Calculated properties

| formula | space group | system | functional | remark | result |
|---|---|---|---|---|---|
| amorphous InGaZnO<sub>4</sub> with a low mass density of 5.53 g cm⁻³ | - | O atom (bonded to 2 Ga and 1 Zn; 3.18 Å from the defect) at interstitial H (charge +1; as a hydroxyl; nearest metals Ga at 2.4 Å, Ga at 2.6 Å, Zn at 2.6 Å, Zn at 2.9 Å and Ga at 3.0 Å) | LAK on r2SCAN geometries | such values missed their lab check; a learned potential made the glass | ¹⁷O quadrupolar coupling constant C_Q 5.15 MHz |
| Cl-terminated Si<sub>0.5</sub>Ge<sub>0.5</sub>(100)-(2×1) with one Cl per dimer atom | - | etch step (*Ge)(*Si)GeCl2 + Cl2(g) → (*Si)GeCl3 + *GeCl (Cl2 breaking the Ge-Ge back bond; once the site has reacted with 1 Cl2), at the Ge that starts bonded to Cl at 2.18, Cl at 2.27, Si at 2.44 and Ge at 2.52 Å, whose 2.52 Å bond breaks, 1.22 nm² cell | HSE06-D3(BJ)//r2SCAN+rVV10 | not checked against measurements; includes the strain of a crowded layer; one random arrangement of the alloy | initial-state adsorption energy E<sub>ad</sub> (negative for binding) -0.08 eV; reaction energy from separated reactants to product -1.76 eV |
| α-quartz SiO<sub>2</sub> | - | Sn substituting for Si, μ<sub>tot</sub>(q = 0) = 0 μB, μ<sub>tot</sub>(q = -1) = 1 μB | r2SCAN | the same atoms are lower as another defect; one vibration describes it poorly; such barriers missed their lab check, and real ones can be far lower | classical barrier to electron trapping by the defect in charge state 0, from configuration-coordinate curves 0.00 eV; Marcus-theory energy barrier to electron capture, initial charge 0 0.02 eV; non-radiative hole-capture barrier by Marcus theory, starting from charge state -1 1.79 eV |
| bare (0001)-oriented α-Al<sub>2</sub>O<sub>3</sub> substrate | - | ordered monolayer of the amine C6H7N (R-NH2 → RNH2*, R = phenyl), areal density 2.56 nm⁻², 1-molecule supercell | BEEF-vdW on rev-vdW-DF2 geometries | not checked against measurements | per-molecule reaction energy ΔE<sub>r</sub> (from the uncoated surface and gaseous reactant, ΔE<sub>r</sub> < 0 favorable) -1.53 eV |
| slab model of the tetragonal HfO<sub>2</sub> (100) surface (P42/nmc, free-standing, 8 cation layers) | - | Miller indices based on a 3.6 × 3.6 × 5.2 Å unit cell, relaxed in-plane lattice constants, areas taken before relaxation, unpassivated | one-shot HSE06 on r2SCAN+rVV10 orbitals and geometries | not checked against measurements; the film left that phase as it relaxed, and what it became depends on the search | surface excess energy per unit area relative to the parent crystal, averaged over both sides 0.690 J/m^2; energy above the bulk monoclinic (P21/c) polymorph 353.3 meV per cation |
| gas-phase ion-pair formation e⁻ + S(OH)(OiPr) → S(OH)⁻ + OiPr⁺ (rearranged) + e⁻ | - | - | PBE0-D3(BJ)//ωB97X-D3(BJ) | not checked against measurements | 0 K thermochemical threshold energy 6.87 eV |
| clean Ru(0001) | - | (cyclopentadienyl)tris(dimethylamido)hafnium adsorbed, 1.01 nm² supercell, gas pressure 10 Pa | transition-state theory on optB88-vdW//r2SCAN+rVV10 | not checked against measurements; crowded by its periodic images | log10(equilibrium coverage) of the molecularly adsorbed species at 250 °C, as a fraction of sites and with reactions neglected 0.0 |
| freestanding ZrO<sub>2</sub> membrane with (-101) faces and 8 cation layers, derived from the monoclinic P21/c polymorph | - | HF uptake: 1 per 35 Å² per face | r2SCAN+rVV10 | not checked against measurements | mean interplanar spacing of cation planes 1 and 2 over both film surfaces, indexed from each surface inwards 1.872 Å; mean interplanar spacing of cation planes 2 and 3 over both film surfaces, indexed from each surface inwards 2.054 Å; mean interplanar spacing of cation planes 3 and 4 over both film surfaces, indexed from each surface inwards 1.991 Å; mean interplanar spacing of cation planes 4 and 5 over both film surfaces, indexed from each surface inwards 1.984 Å |
| amorphous Si3N4 with 4.3 NH2 and 4.3 NH per nm² | - | RuO4 adsorbed on a full inhibitor layer of 2,2,6,6-tetramethyl-3,5-heptanedione (enol) (bound by Hthd + NH2* → C11H19O2* + NH3; 1.7 per nm²), less one molecule per cell,, 1.16 nm² cell, gas at 10 Pa | transition-state theory on r2SCAN+rVV10 | not checked against measurements; one patch of a glass that a learned potential made; the reference layer relaxed to a lower form; the slab has a lower form; with estimated vibrations | log10(equilibrium coverage) of the molecularly adsorbed species at 250 °C, as a fraction of sites and with reactions neglected -4.7 |
| gaseous GeMe2(SiH3) | - | name: dimethyl(silyl)germanium | ωB97M-V//ωB97X-D3(BJ) | - | proportion of Ge 4p character in the extra electron's orbital in the optimised anion structure 57 %; proportion of Ge 4s character in the extra electron's orbital in the optimised anion structure 18 %; proportion of H 1s character in the extra electron's orbital in the optimised anion structure 9 %; proportion of C 2p character in the extra electron's orbital in the optimised anion structure 5 %; proportion of Si 3p character in the extra electron's orbital in the optimised anion structure 5 %; r<sub>rms</sub> (added-electron orbital, anion at its optimized geometry) 2.0 Å |
| Si | Fd-3m | positive (interstitial-type) Frank partial with an Cl interstitial, Burgers vector 1/3⟨111⟩, line along ⟨110⟩, fault plane (111), core structure: 5/7 ring, with every atom fourfold, one defect per 15.4 Å of line | HSE06 on r2SCAN geometries | the same calculation in r2SCAN missed its lab check | defect–dislocation interaction energy, attraction counted as positive, Fermi energy 0.19 eV above the valence band edge 2.16 eV; defect–dislocation interaction energy, attraction counted as positive, Fermi energy 0.8 eV above the valence band edge 2.16 eV |
| an isolated pair of neutral Be and Re atoms | - | lowest electronic state found, relative to the separate atoms | scalar-relativistic r2SCAN | not checked against measurements | V(r = 0.45 Å) 656.2 eV; V(r = 0.5 Å) 478.6 eV; V(r = 0.6 Å) 269.4 eV |
| reaction of H<sub>2</sub>O<sub>2</sub> with SnH<sub>3</sub>(SiH<sub>3</sub>) in water to give H<sub>2</sub>O and SnH<sub>3</sub>(OSiH<sub>3</sub>) | - | purely implicit solvation in pure water, undissociated molecules at 1 M | ωB97M-V/C-PCM//B3LYP-D4 | checked against only a few measurements | ΔG<sub>rxn</sub> at 25 °C -414.0 kJ/mol |
| clean Cu(111) | - | HfCl4 adsorbed on a full inhibitor layer of butanethiol (bound by BuSH → C4H9S* + ½ H2; 6.1 per nm²), 1.48 nm² supercell, gas pressure 10 Pa | transition-state theory on optB88-vdW//r2SCAN+rVV10 | not checked against measurements; with estimated vibrations | log10(equilibrium coverage) of the molecularly adsorbed species at 250 °C, as a fraction of sites and with reactions neglected -9.2 |
| cobalt cluster (n = 4) on a bare GaN(10-10) substrate | - | unreacted with the surface | r2SCAN+rVV10 | this method missed its lab check; the flat form isn't level | energy of the heaped or upright form less the flat-lying form 0.46 eV |
| Sn at the coherent Σ3 (112)[1-10] twin STGB of Mo (bcc) | - | on Mo sites, solute coverage 2.74 atoms/nm² | LAK + Landauer transport | the same calculation in r2SCAN missed its lab check on pure metals' clean boundaries; may not be converged | solute contribution to the specific grain boundary resistance 0.263 fΩ m²; RA product 0.939 fΩ m²; 1 − T̄ (T̄ = mean electron transmission probability) 52.0 %; ballistic Landauer conductance per unit area 0.5537 ×10¹⁵ S/m² |